Calculated properties

amorphous form of InGaZnO4, O atom (neighbours Ga at 1.87 Å (which has 4 O), Ga at 1.87 Å (4 O), In at 2.13 Å (4 O); 2.81 Å from the defect) at an O vacancy holding one H (charge +1; as H on metal; the missing O was bonded to 3 In and 1 Ga; nearest metals In at 2.2 Å, Ga at 2.3 Å, In at 2.3 Å, In at 2.7 Å and Ga at 3.6 Å)
functional: r2SCAN meta-GGA
remark: not checked against measurements; a learned potential made the glass; without the cell's charged background, about 0.2 eV higher per unit of positive charge; with the core hole its sign may differ
initial-state O 1s core-level binding energy shift relative to the O average in the defect-free film: 0.35 eV
initial-state O 1s core-level binding energy shift relative to the same atom in the defect-free structure: 0.35 eV